{"compound": "monoclinic Co3Se4(001) slab", "system": "15.8 Å slab", "method": "DFT (LDA)", "remark": "doubtful: it includes the strain energy of another functional's geometry", "surface energy [J/m2]": 1.55}
{"compound": "Mn2SiGe(100) slab", "space_group": "P2_1", "system": "13.7 Å slab", "method": "DFT-PBE", "remark": "doubtful: it includes the strain energy of another functional's geometry", "surface energy [J/m2]": 1.45}
{"compound": "TaW(100) slab", "space_group": "Cmmm", "system": "4.8 Å slab", "method": "DFT-r2SCAN", "surface energy [J/m2]": 3.64}
{"compound": "TaNbC2(10-10) slab", "space_group": "R-3m", "system": "5.5 Å slab", "method": "vdW-DF-cx", "remark": "doubtful: it includes the strain energy of another functional's geometry", "surface energy [J/m2]": 3.79}